Computed values

[PBEsol] TiIr2In (I4/mmm, No. 139), neutral indium antisite on the titanium site, 32-atom cell (remark: doubtful: the average over energy may be far from the value at the Fermi level itself, and can even change the other way): density of states within about 0.4 eV of the Fermi energy = 0.327 states/eV per atom
[MS1] Sn4SiGe5 (Cm, No. 8): density of states within about 0.4 eV of the Fermi energy = 0.065 states/eV per atom
[HSE06] Hf3Pd4Ge2Si2 (C2/m, No. 12), neutral palladium vacancy defect, 33-atom cell: density of states within about 0.4 eV of the Fermi energy = 0.245 states/eV per atom
[rMS-RPBEl] NiSi2 (Fm-3m), Sc substituting for Ni, 1 in 8: density of states within about 0.4 eV of the Fermi energy = 0.317 states/eV per atom